crystal	case	theory	wall width 2ξ of a tanh profile [Å]
180-degree domain wall on (11-20) in R3c-phase LiNbO3	the Y wall	r²SCAN+rVV10	2.5